Task: estimate the transition-state theory on rev-vdW-DF2//r2SCAN+rVV10 result for the reaction [C4H12NSi]* + Ru(chd)(CO)3 → [C4H12NSi]Ru(chd)(CO)2* + CO (Ru(chd)(CO)3 = tricarbonyl(1,3-cyclohexadiene)ruthenium) at a full inhibitor layer of bis(dimethylamino)dimethylsilane (bound by SiMe2(NMe2)2 + H* → SiC4H12N* + C2H7N; 2.1 per nm²) on a-SiO2 slab with 4.1 surface OH per nm² (A = 1.45 nm², P = 10 Pa) (remark: not checked against measurements; an unconfirmed saddle; one patch of a glass that a learned potential made; the slab has a lower form; with estimated vibrations).
Answer: Arrhenius activation energy of the reaction from the adsorbed state (250 °C) 1.93 eV, log10 of the rate constant of the reaction from the adsorbed state in s⁻¹ (250 °C) -4.7, log10 of the reverse rate constant in s⁻¹ (250 °C) 7.9 and log10 of the reaction probability per collision (250 °C) -17.2

Task: estimate the r2SCAN+rVV10 result for the CO adsorption complex on OH-covered amorphous InGaZnO4, with 6.9 OH groups/nm² (associative (non-dissociative) adsorption at 0.86 nm⁻²) (remark: one small patch, and a learned potential made the glass; the surface is metastable, as it has a lower form; at best metastable, as a reacted form is lower in r2SCAN+rVV10; a bond of the surface opens).
Answer: net Bader charge on the adsorbate 0.11 e and vacuum level shift on adsorption 0.33 eV

Task: estimate the transition-state theory with Eckart tunneling on r2SCAN-D4//ωB97X-D3(BJ) result for the gas-phase abstraction TaF5 + SiH3 → TaF4 + SiH3F (remark: not checked against measurements; strong spin-orbit coupling is left out).
Answer: log10 of the rate constant in cm³ molecule⁻¹ s⁻¹ (100 °C, high-pressure limit) -14.5, log10 of the rate constant in cm³ molecule⁻¹ s⁻¹ (200 °C, high-pressure limit) -14.3, log10 of the rate constant in cm³ molecule⁻¹ s⁻¹ (300 °C, high-pressure limit) -14.1 and log10 of the rate constant in cm³ molecule⁻¹ s⁻¹ (400 °C, high-pressure limit) -13.9

Task: estimate the r2SCAN meta-GGA result for N on O's site in amorphous In-Ga-Zn oxide (In:Ga:Zn = 3:1:1) (at an O site originally bonded to In at 2.09 Å, In at 2.12 Å, In at 2.15 Å) (remark: a learned potential made the glass; not checked against measurements, and a related check on crystals missed; one site in one model).
Answer: reaction energy of filling the O vacancy (negative if favourable) (from ½N2, charge +2 when empty and -1 when filled, Fermi level at the conduction band minimum) 2.22 eV

Q: What does HSE06 on r2SCAN geometries give for an O atom (bonded to 2 Ga and 2 Zn at 1.87 to 2.06 Å) in amorphous In-Ga-Zn oxide (In:Ga:Zn = 2:1:2) (defect-free, quenched sample 3) (remark: such values missed their lab check; a learned potential made the glass)?
A: The quadrupole coupling C_Q of ¹⁷O is 2.55 MHz.

Task: estimate the r2SCAN+rVV10 result for a free-standing (011) film of 8 cation layers cut from polar orthorhombic (Pca21) HfO2 (polar axis c, with 3 H2O taken up on each face per 37 Å² cell) (remark: not checked against measurements).
Answer: mean cation Bader charge in cation layer 1 (counted from the polarization's positive face) 2.66 e, mean cation Bader charge in cation layer 2 (counted from the polarization's positive face) 2.66 e, mean cation Bader charge in cation layer 3 (counted from the polarization's positive face) 2.66 e, mean cation Bader charge in cation layer 4 (counted from the polarization's positive face) 2.66 e, mean cation Bader charge in cation layer 5 (counted from the polarization's positive face) 2.66 e and mean cation Bader charge in cation layer 6 (counted from the polarization's positive face) 2.66 e

Q: What does HSE06 hybrid DFT give for vanadium at the Ge position in alpha-GeTe (space group R3m)?
A: The distance from the V atom to its nearest neighbour, Te (charge 0) is 2.84 Å and the displacement of the V atom from the lattice site (charge 0) is 0.22 Å.

Q: What does TASK give for a missing germanium atom near the interface of pseudomorphic Si0.75Ge0.25 on Si(001) (4.9 Å deep in Si0.75Ge0.25 from interface 1, site coordinated by 1 Ge and 3 Si) (remark: one site in one model; one charge is only metastable; the same calculation in HSE06 missed its lab check)?
A: The transition level above valence band of Si0.75Ge0.25 (+2/+1) is -0.32 eV and the transition level above valence band of Si0.75Ge0.25 (+1/0) is -0.31 eV.

Q: What does PBEsol ΔSCF on r2SCAN+rVV10 geometries give for an I atom (bonded to 3 Ir of the surface) of reacted HfI4 (split into HfI3 (on Ir) and I (on Ir)) on clean Ir(111) (coverage 0.98 × 10¹⁴ cm⁻²) (remark: its lab check passed, but had no case like this; other products may be lower)?
A: The core-level I 3d5/2 binding energy (from the Fermi level, calibrated to one measured line) is 619.88 eV.

Q: What does ωB97M-V//PBE0-D3(BJ) give for the gas-phase reaction Te(nPr)2 → TeH(nPr) + propene (remark: not checked against measurements)?
A: The reaction enthalpy at 298 K is 86.3 kJ/mol, the Gibbs energy of reaction at 298 K and 1 bar is 32 kJ/mol, the Gibbs energy of reaction at 500 K and 1 bar is -6 kJ/mol and the Gibbs energy of reaction at 700 K and 1 bar is -45 kJ/mol.

Task: estimate the RPBE ΔSCF on r2SCAN+rVV10 geometries result for a surface Ru atom (bonded to 9 Ru, and to C of the adsorbate; level with the adsorbate-free surface's top heavy atom; one of 2 alike) beside reacted W(CO)6 (split into C5O5W (on Ru) and CO (on Ru)) on clean Ru(0001) (coverage 0.99 × 10¹⁴ cm⁻²) (remark: its lab check passed, but had no case like this; other products may be lower).
Answer: core-level Ru 3d5/2 binding energy (from the Fermi level, calibrated to one measured line) 279.60 eV and core-level Ru 3d5/2 binding-energy shift (relative to the substrate's own line) -0.39 eV

Task: estimate the HSE06 hybrid DFT result for a F_i-F_i pair in c-In2O3 (charge -1, spin 1/2, about C1 symmetry, nucleus: F with 3 In at 2.19 to 2.26 Å and 3 O at 2.45 to 2.48 Å, part of the defect, 5.3 Å from the atom with the most spin).
Answer: net spin on the atom (in its Voronoi cell) 0.001 electrons and net p spin on the atom (in its PAW sphere) 0.001 electrons

Q: What does optB88-vdW//rev-vdW-DF2 give for Al(CH3)2* dissociation into Al(CH3)* and CH3* on Mo(321) (remark: this method puts whole depositions too far uphill)?
A: The reaction energy (each species adsorbed separately) is -0.62 eV.

Q: What does transition-state theory on r2SCAN+rVV10 give for the reaction [C4H10N]* + Ru(EtCp)2 → EtCp* + [C4H10N]Ru(EtCp) (Ru(EtCp)2 = bis(ethylcyclopentadienyl)ruthenium) at a full inhibitor layer of butylamine (bound by BuNH2 → C4H10N* + ½ H2; 6.1 per nm²) on bare Cu(111) (1.48 nm² cell, gas at 10 Pa) (remark: not checked against measurements; a surface atom is drawn up, over an unknown barrier; an inhibitor lifts off the surface, over an unknown barrier; from a constrained structure, not a true saddle; the final products' energy is unknown; with estimated vibrations)?
A: The log10 of the net rate per site in s⁻¹, ignoring competing reactions (150 °C) is -67.7, the log10 of the net rate per site in s⁻¹, ignoring competing reactions (250 °C) is -54.8 and the log10 of the net rate per site in s⁻¹, ignoring competing reactions (350 °C) is -46.1.

Q: What does RPBE//r2SCAN+rVV10 give for the etch step (*Si)GeI3 + H(g) → *Si• + GeHI3(g) (H• breaking the last Ge-Si back bond, from the Ge side) on Si(111), with one H on each top Si atom (1.15 nm² cell) (remark: r2SCAN+rVV10 missed its lab check on barriers; semilocal DFT tends to lower or remove radicals' barriers)?
A: The activation barrier (from the adsorbed state) is 0.19 eV and the transition-state energy (relative to the separated reactants) is 0.28 eV.

Task: estimate the r2SCAN meta-GGA result for polar orthorhombic (Pca21) HfO2 with Y on 6.25% of the cation sites and F on 3.12% of the anion sites (stress-free, one quasi-random Hf30Y2O62F2 cell) (remark: not checked against measurements).
Answer: mean optical permittivity 4.60

Task: estimate the PW6B95-D3(BJ)//ωB97X-D3(BJ) result for the product complex of the gas-phase reaction Al(CH3CH(CH3)O)(CH3)2 + HOSiH2OSiH2OH → Al(OSiH2OSiH2OH)(CH3)2 + CH3CH(CH3)OH (singlet; path: proton relay through the neighboring OH; second reactant: a molecular model of a pair of neighbouring silanols; surface modeled: silica) (remark: not checked against measurements).
Answer: enthalpy at 298 K relative to the separated reactants -156.5 kJ/mol

Q: What does PBEsol ΔSCF on r2SCAN+rVV10 geometries give for a Cl atom (bonded to B) of intact adsorbed BCl3 on pristine (0001) facet of α-phase Al2O3 (coverage 0.73 × 10¹⁴ cm⁻²) (remark: its lab check passed, but had no case like this; at best metastable, as a reacted form is lower; a bond of the surface opens)?
A: The core-level Cl 2p3/2 binding energy (from the vacuum level of the adsorbate-free surface, calibrated to one measured line) is 205.04 eV.

Task: estimate the scalar-relativistic r2SCAN result for a pair of neutral Sr and Ba atoms in vacuum (lowest electronic state found, unrestricted calculation).
Answer: expectation value of S² (0.8 Å apart) 0.00, expectation value of S² (0.9 Å apart) 0.00, expectation value of S² (1 Å apart) 2.01, expectation value of S² (1.1 Å apart) 2.01, expectation value of S² (1.2 Å apart) 0.00 and expectation value of S² (1.3 Å apart) 2.01

Task: estimate the harmonic transition-state theory on RPBE//rev-vdW-DF2 result for the reaction SiI* + H* → HI* + Si* on Co/Si-terminated CoSi(100) (remark: the saddle is mainly another motion than the bond's breaking).
Answer: log10 of the forward rate constant in s⁻¹ (200 °C, per site at unit coverages) 1.3, log10 of the forward rate constant in s⁻¹ (300 °C, per site at unit coverages) 3.4, log10 of the forward rate constant in s⁻¹ (400 °C, per site at unit coverages) 4.9 and log10 of the backward rate constant in s⁻¹ (300 °C, per site at unit coverages) 12.5

Task: estimate the HSE06-D3(BJ)//r2SCAN+rVV10 result for the reaction Pd* + 2 Cl* + TMEDA(g) → Pd vacancy + PdCl2(TMEDA)(g) (TMEDA = tetramethylethylenediamine) at a top Pd atom (originally bonded to 4 Cl) on α-PdCl2(110) (1.55 nm² cell) (remark: not checked against measurements).
Answer: overall reaction energy per atom removed 2.31 eV

Task: estimate the CCSD(T)//ωB97X-D3(BJ) result for ion-pair dissociation of gaseous Ru(OAc) into Ru⁺ and OAc⁻ by electron impact (remark: not checked against measurements; an atom's spin-orbit lowering may be too small).
Answer: thermochemical threshold energy at 0 K 7.66 eV